Calculated properties

DD-PBE0 on HSE06 geometries predicts that C on Ge's site next to a vacancy of Ge in diamond-cubic Ge (space group Fd-3m) (at the measured lattice, charge -3, spin 1/2, about Cs symmetry, nucleus: Ge with 4 Ge at 2.45 to 2.49 Å, 3.54 Å from the atom with the most spin, mean of 2 alike) (remark: the isotropic part lacks core polarization) has a ⁷³Ge Fermi contact hyperfine interaction of -12.3 MHz and a ⁷³Ge axial hyperfine parameter b (defined by A∥ = a + 2b) of -2.47 MHz. DFT-HSE06 gives a Zn dopant on a Ge site in rutile germanium dioxide (space group P42/mnm, #136) (charge -1, spin 1/2, about D2h symmetry, nucleus: Ge with 6 O at 1.84 to 1.93 Å, 2.87 Å from the atom with the most spin, mean of 2 alike) (remark: the isotropic part lacks core polarization) a ⁷³Ge Fermi contact hyperfine interaction of 12.6 MHz and a ⁷³Ge axial hyperfine parameter b (defined by A∥ = a + 2b) of -0.13 MHz.